Calculations on NiFe2AsTe2 [Cmcm, no. 63] with DFT (r2SCAN) yield a density of 6.89 g/cm³, an energy above competing phases of 101 meV/atom, a cohesive energy of 3.65 eV/atom and a states at Fermi level of 0.53 per eV per atom.
With hybrid DFT (HSE06), we obtain for Heusler Cu2TiIn [Fm-3m, no. 225] a density of 7.99 g/cm³ and an energy above competing phases of -6 meV/atom.
Calculations on TiVO4 [P21/m, no. 11] with r²SCAN+rVV10 yield a density of 4.06 g/cm³, an energy above competing phases of 34 meV/atom and a cohesive energy of 6.54 eV/atom.
Calculations on LiSr4Tl12 [Im-3m, no. 229] with DFT (r2SCAN) yield a density of 9.32 g/cm³, an energy above competing phases of 29 meV/atom, a cohesive energy of 2.30 eV/atom and a states at Fermi level of 0.53 per eV per atom.
With HSEsol, we obtain for NdZnSbO [P4/nmm, no. 129] a density of 7.14 g/cm³ and an energy above competing phases of -58 meV/atom.
With DFT (r2SCAN), we obtain for Be2PoTe [Pna21, no. 33] a density of 6.16 g/cm³, an energy above competing phases of 8 meV/atom and a cohesive energy of 3.30 eV/atom.
Calculations on Na2Pt3P [P4332, no. 212] with DFT (r2SCAN) yield a density of 11.34 g/cm³, an energy above competing phases of -35 meV/atom, a cohesive energy of 4.39 eV/atom and a states at Fermi level of 0.23 per eV per atom.
With DFT (r2SCAN), we obtain for TiVC2 [R-3m] a density of 5.39 g/cm³, an energy above competing phases of 25 meV/atom, a cohesive energy of 6.91 eV/atom and a states at Fermi level of 0.40 per eV per atom.